Calculated properties

crystal; symmetry; case; method; remark; result
rhombohedral LaAlO3; R-3c; Bi on La's site; r2SCAN; this charge state isn't settled; Bader charge of the Bi atom (defect charge -2) 0.94 e
slab model of the tetragonal Hf0.5Zr0.5O2 (100) surface (P42/nmc, free-standing, 8 cation layers); -; orientation referred to a 3.6 Å × 3.6 Å × 5.2 Å cell, cation planes alternately Hf and Zr, 3 surface O per 37 Å² on each face replaced with 2 F apiece; r2SCAN+rVV10; "not checked against measurements; it may have no barrier to the lower form; only metastable"; "energy above the lowest structure found for this film 77 meV per cation; magnitude of the difference between its faces' vacuum levels 0.10 eV"
α-cristobalite SiO2(101) with 4.9 single silanols per nm²; -; "band of the bend of OH bonded to Si (mixed with the Si-O stretch of OH bonded to Si; motion of the slab's own bonds; the lower in wavenumber of 2 such; 4 modes per cell) at the reacting site after the step O-H* + MoOCl4 → O-MoOCl3* + HCl, 1.6 nm² cell"; rev-vdW-DF2; "not checked against measurements; the product may have lower forms"; infrared intensity (per cell, field normal to the surface) 120 km/mol
formation of NiCl* and Cl* from NiCl2* on the Al/Ni-terminated NiAl(110) slab at an initial coverage of 22.4 Ni* per nm²; -; simulation cell of 0.94 nm² in the surface plane; harmonic transition-state theory on rev-vdW-DF2; "this method missed its lab check on clean surfaces' barriers; the surface itself rearranges; the layer rearranges into a higher form than its reference, and a lower one may exist; an adsorbed state may be short-lived; the layer rearranges into a lower form than its reference; the saddle has no imaginary mode on a rigid slab; the program warned about an electronic state; the saddle is mainly another motion than the bond's breaking"; log10 of the backward rate constant in s⁻¹ (300 °C, per site at unit coverages) 9.4
one excess Zr atom in hydrogenated a-SiN at 20 at.% H; -; defect charge +3, energetically preferred site of each cell, arithmetic mean over cells; r2SCAN; "this method missed its lab check; the glass is a bond-switching model"; distance from Zr to its nearest atom 2.18 Å
formation of neutral [Bi(C4H3O6)(H2O)3] from [Bi(C4H4O6)(H2O)5]⁺ in aqueous solution with release of H⁺ and 2 H2O; -; ligand, in any protonation state: L-tartrate; r2SCAN-D4/SMD//B3LYP-D4 with no outer waters and a literature proton hydration energy; "the same calculation in ωB97M-V/SMD missed its lab check; the method's mean absolute error on like measurements is 4.0 log units"; pKa at 25 °C -0.3
clean Ir(111); -; ordered monolayer of the phosphonic acid C6H7O3P (R-PO(OH)2 → RPO3H* + ½ H2, R = phenyl), grafting density 4.49 molecules/nm², 2 per simulation cell; rev-vdW-DF2; "not checked against measurements; a thicker slab probably binds a little more strongly"; "reaction energy per molecule (from the uncoated surface and the gas, negative if favourable) -1.59 eV; reaction energy per area (from the uncoated surface and the gas, negative if favourable) -7.1 eV/nm²"
SiH2Cl2(ads) → SiHCl2(ads) + H(ads) on Mo3Si(110) (Si termination, Br precoverage 7.4 nm⁻²); -; simulation cell of 1.35 nm² in the surface plane; rev-vdW-DF2; "this method missed its lab check on clean surfaces' barriers; an adsorbed state may be short-lived; the saddle has no imaginary mode on a rigid slab; the layer rearranges into a higher form than its reference, and a lower one may exist"; reverse activation barrier from the separately adsorbed products 0.17 eV
HfC; Fm-3m; Cl trapped at a vacancy of Hf; r2SCAN+rVV10 on rescaled r2SCAN geometries; "not checked against measurements; the lone vacancy reconstructs, with host C displaced off the lattice sites"; "log10 of the vacancies per host atom needed to trap half of the Cl (100 °C) -87.8; log10 of the vacancies per host atom needed to trap half of the Cl (400 °C) -48.2; log10 of the vacancies per host atom needed to trap half of the Cl (800 °C) -29.8"
gas-phase dissociation Sc(NEtMe)2(OH) → Sc(NEtMe)2 + OH; -; -; r2SCAN-D4//ωB97X-D3(BJ); not checked against measurements; bond dissociation energy at 0 K 5.39 eV
polar Pca2₁ HfO2 containing Lu on 6.25% of cation sites together with compensating O-site vacancies on 1.56% of O sites; -; (001) film, 0% biaxial strain, Hf30Lu2O63 SQS cell, homogeneous polarization switching with polar and spacer layers interchanged; r2SCAN; not checked against measurements; "switching barrier 67.2 meV per formula unit; energy of the reversed state relative to the start, with the dopants left in place 13.5 meV per formula unit; spontaneous polarization (half the charge switched along c) 47.9 μC/cm²"
H–Si(110) (one H on each surface Si); -; ordered monolayer of the alkyne C6H10 (Si-H* + R-C≡CH → Si-CH=CHR*, R = butyl), grafting density 4.79 molecules/nm², 2 per simulation cell; rev-vdW-DF2; "this kind of calculation missed its lab check; such changes were mostly too negative"; change in work function on coating (the step in the vacuum level, with no band bending) -1.09 eV
gaseous SnMe4; -; name: tetramethyltin; binary-encounter-Bethe (BEB) theory on G0W0 levels//ωB97X-D3(BJ); not checked against measurements; "electron-impact ionization rate coefficient (Maxwellian electrons, kT = 2 eV) 4.6e-16 m³/s; electron-impact ionization rate coefficient (Maxwellian electrons, kT = 3 eV) 3.8e-15 m³/s; electron-impact ionization rate coefficient (Maxwellian electrons, kT = 5 eV) 2.5e-14 m³/s; electron-impact ionization rate coefficient (Maxwellian electrons, kT = 10 eV) 1.3e-13 m³/s"
the aqueous cleavage of the Si-Si bond of Si(OH)F-Si on an edge of a ten-atom cage cut from silicon and capped with H, as on a (100) face (a cluster model of silicon) by F⁻ with NH4⁺; -; 3 further explicit waters, etchant at 1 mol/L, its parts already together, associative path; ωB97M-V/SMD//B3LYP-D4; "this method missed its lab check; the change with temperature is unreliable"; "Gibbs energy barrier at 80 °C (largest rise from the reactants or any minimum reached first) 32.2 kJ/mol; log10 of the Eyring rate per bond in s⁻¹ (80 °C, 1 mol/L of preassociated etchant) 8.1"
amorphous InGaZnO4; -; "O atom (bonded to 1 In, 1 Ga and 1 Zn; 3.53 Å from the defect) at an O vacancy with one H 2.7 Å away (charge -1; as H on metal; the missing O was bonded to 1 In and 3 Zn; the metals nearest to the vacant site are In at 1.4 Å, Zn at 2.2 Å, Zn at 2.4 Å, Zn at 3.0 Å and In at 3.2 Å)"; LAK on r2SCAN geometries; "such values missed their lab check; a learned potential made the glass; metals trap two of the electrons, and in HSE06 such forms are almost never as stable as charge +1; includes a lasting rearrangement of the glass"; quadrupole coupling C_Q of ¹⁷O 3.71 MHz
β-Si3N4(0001) surface terminated with 6.0 NH2 and 6.0 NH per nm²; -; "band of the bend of NH bonded to two Si (the 3rd highest in wavenumber of 3 such; one mode per cell) at the reacting site after the step N-HfCl3* + NH3 → N-HfCl2(NH2)* + HCl (earlier: HfCl4 binds at N-H and loses Cl as HCl), lateral cell size 1.5 nm²"; PBEsol; "such values missed their lab check in r2SCAN+rVV10; the product may have lower forms; less sure, as it couples to atoms that were held"; harmonic wavenumber 705 cm-1
surface reaction Si(CH3)(CHCH2)* → SiCHCH2* + CH3* on θ-phase CuAl2(101) (Al/Cu termination); -; -; optB88-vdW//rev-vdW-DF2; "not checked against measurements; the surface itself rearranges"; reaction energy (each species adsorbed separately) 0.18 eV
amorphous In-Ga-Zn oxide (In:Ga:Zn = 1:1:2); -; "Zn atom (bonded to 4 O; 3.97 Å from the defect) at interstitial H (charge +1; as a hydroxyl; nearest metals Ga at 2.5 Å, Zn at 2.6 Å, Ga at 2.7 Å, In at 2.7 Å and In at 2.8 Å)"; r2SCAN; "such values missed their lab check; a learned potential made the glass; includes a lasting rearrangement of the glass"; "quadrupole coupling C_Q of ⁶⁷Zn 19.7 MHz; field-gradient asymmetry η 0.25"
Nb2N; P-31m; Cl bound to the N vacancy, the lowest of the inequivalent N sites, Cl coordinated by 6 Nb, vacancy formation included, Cl supplied by HCl releasing H2, removed N to the pure element; r2SCAN; not checked against measurements; "solution energy (without zero-point energy) 6.04 eV; solution energy (with zero-point energy) 6.06 eV"
YF3(010) with one added YF3 unit; -; reaction YCl2* + F* + HCl(g) → YCl3* + HF(g) at the added Y atom (originally bonded to 6 F), 1.66 nm² cell; ωB97M-V//r2SCAN+rVV10; "not checked against measurements; a state may be metastable"; reaction energy of the ligand's uptake 0.21 eV
(Li, In)-codoped w-ZnO with Li on 25% and In on 25% of cation sites; -; no applied stress, one quasirandom Zn24Li12In12O48 supercell, single-domain homogeneous reversal by way of the h-BN-type structure; LDA; not checked against measurements; "switching barrier 45.9 meV per formula unit; energy of the reversed state relative to the start, with the dopants left in place 3.0 meV per formula unit; spontaneous polarization (half the charge switched along c) 72.2 μC/cm²"
clean Al(111); -; "surface Al atom (bonded to 6 Al, and to N of the adsorbate; 1.3 Å below the adsorbate-free surface's top heavy atom; one of 2 alike) beside reacted NF3 (split into N (on Al) and 3 × F (on Al)), at a coverage of 0.91/nm²"; r2SCAN ΔSCF on r2SCAN+rVV10 geometries; "its lab check passed, but had no case like this; other products may be lower"; "core-level Al 2p3/2 binding energy (from the Fermi level, calibrated to one measured line) 72.86 eV; core-level Al 2p3/2 binding-energy shift (relative to the substrate's own line) 0.20 eV; initial-state part of the Al 2p3/2 shift (relative to the substrate's own line) 0.19 eV; final-state (screening) part of the Al 2p3/2 shift (relative to the substrate's own line) 0.01 eV"
amorphous oxide of In and Zn in the atomic ratio 1:1; -; "O atom (bonded to 2 In and 2 Zn; 3.19 Å from the defect) at an O vacancy with one H 2.2 Å away (charge -1; as H on metal; the missing O was bonded to 2 In and 1 Zn; the metals nearest to the vacant site are In at 1.6 Å, In at 1.8 Å, Zn at 2.3 Å, In at 3.2 Å and In at 3.3 Å)"; r2SCAN; "such values missed their lab check; a learned potential made the glass; the structure isn't a minimum in HSE06; it may ionize in a larger cell; metals trap two of the electrons, and in HSE06 such forms are almost never as stable as charge +1; the sign means little, as η is near 1"; "quadrupole coupling C_Q of ¹⁷O 1.90 MHz; field-gradient asymmetry η 0.94"
extra O atom at an interstitial site near the amorphous ZrO2/amorphous Al2O3 interface; -; 5.3 Å inside a-ZrO2 from interface 1, Zr coordination number 3 (q = +2) and 3 (q = -2); HSE06; "one site in one model; a metastable level; not converged with the cell's size; its depth differs with its charge; this method missed its lab check"; "transition level above valence band of amorphous ZrO2 (-1/-2) 1.47 eV; transition level below conduction band of amorphous ZrO2 (-1/-2) 3.59 eV; transition level above valence band of amorphous Al2O3 (-1/-2) 1.50 eV; transition level below conduction band of amorphous Al2O3 (-1/-2) 3.94 eV"